{"compound": "Ti3ScN4", "space_group": "P63/mmc", "method": "MACE-MPA-0 (machine-learned potential)", "elastic constant C44 [GPa]": 153.0, "Poisson's ratio ν_H in the Hill approximation": 0.228, "polycrystalline longitudinal elastic wave velocity v_l [km s⁻¹]": 9.414, "S-wave velocity of the polycrystalline material [km s⁻¹]": 5.585, "Debye characteristic temperature from elastic data [K]": 856.5}
{"compound": "Ga3Ir2RuSc3", "space_group": "P-62m", "method": "SevenNet-l3i5 (machine-learned potential)", "volume per atom [A^3/atom]": 16.6}
{"compound": "Ag2AlNaCl6", "space_group": "R3", "system": "at 6 gigapascals", "method": "DFT (PBEsol)", "electron effective mass [mₑ]": 0.34}
{"compound": "TaSn2", "space_group": "Fddd", "method": "hybrid DFT (HSE06)", "formation energy from the elements [eV atom⁻¹]": -0.06}